First-principles data

## thermal ALD of rhodium on Rh(211) with [RhCl(CO)2]2 as the precursor and O3 as the co-reactant, doses: 10 Pa for 2 s then 100 Pa for 10 s, with 5 s purges
a mean-field microkinetic model on r2SCAN+rVV10//rev-vdW-DF2 (worse than guessing on published processes) results
remark: this model missed its lab check; every site acts as a step edge in the model; the model has no sink for the precursor's carbon, so any that stays limits growth; saturation is unsure, as dense layers rebuild the surface; the slab's lower magnetic state isn't used; unlimited, CVD-like growth from an endless supply of gas
net GPC (Rh, 300 °C): 13 atoms/nm²
net GPC (Rh, 400 °C): 750 atoms/nm²

## thermal ALD of RhSi on Si-terminated MnP-type RhSi(011) (axes b < a < c) from Rh(C2H4)2Cp, then SiH2Cl2, doses: 10 Pa for 2 s then 100 Pa for 10 s, with 5 s purges
a mean-field microkinetic model on r2SCAN+rVV10//rev-vdW-DF2 (worse than guessing on published processes) results
remark: this model missed its lab check; the model has no sink for the precursor's carbon, so any that stays limits growth; some by-products' volatility is assumed; self-limited growth, with solid SiC favoured
net GPC (Rh, 300 °C): 0.15 atoms/nm²
net GPC (Si, 300 °C): 0.19 atoms/nm²